Calculated properties

Crystal & Case & Method & Energy of the broken-symmetry S = 0 state relative to the S = 1 state [kJ/mol] & Energy of the S = 0 state relative to the S = 1 state [kJ/mol] & Energy of the S = 2 state relative to the S = 1 state [kJ/mol] & Energy of the S = 3 state relative to the S = 1 state [kJ/mol] \\
\hline
gaseous Mo2Cl10 & from the crystal with space group P21/c, 4 formula units per primitive cell & r2SCAN on an unrelaxed geometry taken from a crystal & 0.0 & 72 & 170 & 344 \\